Computed values

- HfI3 (hafnium triiodide) in P63/mcm: r2SCAN+rVV10 (remark: metallic, and in good metals electrons carry most of the heat) electronic thermal conductivity by Wiedemann Franz at 300 K (PBEsol + spin-orbit coupling) 4.7 W/(m K), bulk over shear modulus 1.29, longitudinal sound speed 2.27 km/s, transverse sound speed 1.40 km/s, mean sound speed 1.54 km/s, Debye temperature 138 K, minimum lattice thermal conductivity 0.25 W/(m K)
- Zr6PtZn in I4/mmm: r²SCAN theoretical band gap with spin-orbit coupling 0.00 eV